Computed values

Zn4SnGeO8 [#12]
functional: HSE06
unit-cell edge length a: 10.51 Å
unit cell dimension b: 5.953 Å
length of lattice vector c: 6.073 Å
theoretical density: 6.200 g/cm3
mean nearest-neighbor separation: 1.955 Å
β angle of the conventional unit cell: 125.0 deg

HfNb2P [#63], 15 GPa
functional: r2SCAN
unit-cell edge length a: 3.418 Å
unit cell dimension b: 9.640 Å
length of lattice vector c: 7.846 Å
theoretical density: 10.16 g/cm3
mean nearest-neighbor separation: 2.534 Å
shortest Hf nearest-neighbour distance: 2.663 Å